Calculated properties

| formula | symmetry | functional | remark | result |
|---|---|---|---|---|
| Ti3PtP2 | Cmcm | r2SCAN+rVV10 | - | volume 15.6 Å³/atom |
| Ni2MoO6 | P1 | r2SCAN+U | - | K0 80 GPa |
| TiRuO4 | P-421m, #113 | a test of r2SCAN+U's magnetic order (no splitting calculated) | not an altermagnet | average altermagnetic splitting ⟨ΔE⟩ from HSE06 0.000 eV |
| UIr2 | P63/mmc, #194 | r2SCAN | - | magnetic moment 0.00 μB per atom |